Tricarbonyl(1,3-cyclohexadiene)ruthenium adsorbed on a full inhibitor layer of trimethoxy(propyl)silane (bound by Si(nPr)(OMe)3 + H* → SiC5H13O2* + CH4O; 2.8 per nm²), less one molecule per cell, on amorphous SiO2 surface bearing 4.1 OH groups per nm² (10 Pa gas pressure, 1.45 nm² cell) was studied in transition-state theory on optB88-vdW//r²SCAN+rVV10 (remark: not checked against measurements; one patch of a glass that a learned potential made; the slab has a lower form; with estimated vibrations), where its log10(equilibrium coverage) of the molecularly adsorbed species at 250 °C, as a fraction of sites and with reactions neglected equals -5.6.